Simulation summary

* orthorhombic Na2ZnSi2O6 (Fdd2): r2SCAN highest lattice vibrational frequency 1093 cm-1, zone-center wavenumber νLO of the highest longitudinal mode 1093 cm-1, average phonon frequency 431 cm-1, Debye characteristic temperature from the first moment of the phonon spectrum 828 K, width of the largest phonon bandgap 199 cm-1, vibrational zero-point energy 80.2 meV atom⁻¹
* Ag2CdGeS4 (I-42m), electrons: r²SCAN+SOC thermopower S with 1e+18 carriers/cm³ at 600 K -357 μV/K, thermopower S with 1e+19 carriers/cm³ at 600 K -174 μV/K, thermopower S with 1e+20 carriers/cm³ at 600 K -58 μV/K
* orthorhombic SrAu2SnSe4 (strontium gold tin selenide) (I222): r2SCAN (remark: signs depend on the cell's orientation) d14 coefficient for second-harmonic generation -21.2 pm/V
* orthorhombic CdSeO3 (Pnma): r2SCAN highest polar LO phonon frequency 797 cm-1